low-density amorphous SiO<sub>2</sub> network, one CH4 molecule, at the migration bottleneck of one glass model, inside a ring with 8 Si and 8 O members, centred 2.62 Å from the nearest atom before gas insertion, tightest contact 2.31 Å from guest H to host O
functional: transition-state theory on r²SCAN+rVV10
remark: not checked against measurements; the glass is a bond-switching model; uncertain by an order of magnitude or more; a real film may be far more permeable
log10(P in mol/m/s/Pa) for the given cell, dilute-gas regime, 25 °C: -17.1
log10(P in mol/m/s/Pa) for the given cell, dilute-gas regime, 200 °C: -16.0
log10(P in mol/m/s/Pa) for the given cell, dilute-gas regime, 400 °C: -15.4
log10(P in mol/m/s/Pa) for the given cell, dilute-gas regime, 900 °C: -14.6

P2O5-SiO2 glass with an atomic ratio Si:P of 8:1 (model composition Si<sub>32</sub>P<sub>4</sub>O<sub>74</sub>), one Cl2 molecule
functional: transition-state theory on PBE0-D3(BJ) on r²SCAN+rVV10 geometries
remark: not checked against measurements; the glass is a bond-switching model; uncertain by an order of magnitude or more; a real film may be far more permeable; in some cells what the saddle joins is unconfirmed, or the top is approximate, as no saddle converged, or the gas only turns or shifts at the saddle
decadic logarithm of the gas permeability coefficient in mol/(m s Pa), low-concentration limit, 25 °C, median of 5 model cells: -42.7
decadic logarithm of the gas permeability coefficient in mol/(m s Pa), low-concentration limit, 200 °C, median of 5 model cells: -33.0
decadic logarithm of the gas permeability coefficient in mol/(m s Pa), low-concentration limit, 400 °C, median of 5 model cells: -28.0
decadic logarithm of the gas permeability coefficient in mol/(m s Pa), low-concentration limit, 900 °C, median of 5 model cells: -22.9